| Formula | Symmetry | Case | lab value | Theory | Remark | Theoretical band gap [eV] |
|---|---|---|---|---|---|---|
| CrO₆Sr₂Ta | P4/mbm, No. 127 | FM state | - | PBEsol | - | 0.00 |
| Mo₄TaZr | Cmmm, No. 65 | - | - | HSE06 | - | 0.00 |
| V5S4 | I4/m | -0.5% uniaxial strain along [001] | - | r2SCAN | - | 0.00 |
| Al₄Co₃ | I4/mmm, No. 139 | (001) biaxial strain, ε = +0.75% | - | PBEsol+DMFT | - | 0.00 |
| Cu2CdSnSeTe3 | Cm | -3% uniaxial strain along [100], other dimensions held | - | HSE06 | - | 0.61 |
| MoSiZr | I4/mmm, No. 139 | - | - | optPBE-vdW | - | 0.00 |
| layered hexagonal MgMoN₂ | - | under +1.5% shear between [11-20] and [0001] | - | HSE06 | - | 1.23 |
| VF₃ (vanadium(III) fluoride) | C2/m, No. 12 | - | - | HSE06+D3(BJ) | - | 3.40 |
| C₃Ca₂HgN₆ | C2/m, No. 12 | - | - | mTASK | - | 2.18 |
| NiRhF6 | R-3 | - | - | HSE06 | doubtful | 1.86 |
| Nb₄Ta₅ | Fmmm, No. 69 | - | - | HSE06 | - | 0.00 |
| Co₂MnPd₉ | P4/mmm, No. 123 | cell parameters taken from MnCo₂Ni₉ | - | TM | - | 0.00 |
| InPd₅ | Cmmm, No. 65 | under +2.4% shear between [010] and [100] | - | vdW-DF-cx | - | 0.00 |
| C₂H₄N₄ | P2₁/c, No. 14 | pressurized to 1 GPa | - | HSE06+D3(BJ) | - | 6.31 |
| O₇TaY₃ | Cmcm, No. 63 | - | - | evGW0@r²SCAN | - | 5.87 |
| BN (boron nitride) | Fmm2, No. 42 | - | BN (phase not stated): band gap = 6.4 eV (300 K, indirect) | rVV10 | - | 3.43 |